formula & space group & system & functional & remark & result & experimental value \\
\hline
VNiSi & F4̄3m & - & r2SCAN meta-GGA & - & N(E) within ~0.2 eV of EF 1.113 states/eV per atom; mean Fermi velocity ⟨vF⟩ 1.507 10⁵ m/s; spin polarization near the Fermi level 95.99 %; highest spin moment of any atom 0.956 Bohr magnetons & - \\
CdAl & R3̄m & - & PET-MAD-S 1.6 (machine-learned potential) & doubtful: it relaxed to a cell whose proportions differ from the given one's by over 8% & cell volume per atom 19 Å³ per atom & - \\
BiInSe₂Te & R3m & - & PET-OMAD-S+D3(BJ) (machine-learned potential) & - & cell volume per atom 26 Å³ per atom & - \\
VRu₅Co₄ & P4/mmm & - & DFT (PBEsol) & - & cell volume per atom 12 Å³ per atom & - \\
MgZnO₂ & R3m & +1.2% biaxial strain in the (0001) plane & RPBE & - & E_strained − E_unstrained 2.478 meV atom⁻¹; average in-plane stress (σxx + σyy)/2 (tensile > 0) 2.711 GPa & - \\
SnSi₅C₆ & P3m1 & +4.5% uniaxial strain along [0001] & MACE-MPA-0 (machine-learned potential) & - & E_strained − E_unstrained 28.13 meV atom⁻¹; axial stress under uniaxial loading (tensile positive) 16.86 GPa & - \\
Cu5Al3 & P-6m2 & - & SevenNet-l3i5 (machine-learned potential) & - & compression modulus 120 GPa & - \\
PtNi₃Si₄ & R3 & - & MS2 & - & N(E) within ~0.2 eV of EF 0.358 states/eV per atom & - \\
VWN₂ & P3m1 & - & rSCAN & doubtful: it includes the strain energy of another functional's geometry & E_f -0.7 eV/atom & - \\
MgZn₂In₂O₆ & R3m & - & DFT (PBEsol) & - & calculated E_gap 0.9 eV & - \\
arsenic triselenide & C2/m & - & HSE06@PBE & - & calculated E_gap 0.9 eV & As2Se3 (phase not stated): optical gap 1.78 eV (single crystal, 298 K, photon energy where absorption coefficient is 100 cm-1) \\
Co2AgCu & Cm & - & MACE-MPA-0 (machine-learned potential) & - & cell volume per atom 13 Å³ per atom & - \\
CdCuAl₄O₈ & F4̄3m & +1% biaxial strain in the (001) plane & DFT (PBE) & - & calculated density 4.697 g cm⁻³; average nearest-neighbour interatomic distance 1.951 Å; minimum distance from Cu to its nearest neighbors 2.032 Å; d_max from Cu to its first coordination shell 2.032 Å; strain along the (001) plane normal -1.451 % & - \\
Rb₂CaH₄ & I4/mmm & -1% biaxial strain in the (110) plane & DFT (PBEsol) & without LO-TO splitting & top zone-centre optical mode 1189 cm^-1 & - \\
CsCl-type InLa & Pm-3m & - & WC & - & N(E) within ~0.2 eV of EF 0.616 states/eV per atom; mean Fermi velocity ⟨vF⟩ 3.434 10⁵ m/s & - \\
SnGe3Se3Te & Pm & - & HSE06@PBE & - & calculated E_gap 0.9 eV & - \\